Calculated properties

Task: estimate the HSE06 hybrid DFT result for HfMnAu6 in C2/m.
Answer: density of states within about 0.2 eV of the Fermi energy 0.267 states/eV per atom, spin polarisation in the vicinity of the Fermi level 3.31 % and largest local spin magnetic moment μ_spin 4.617 μB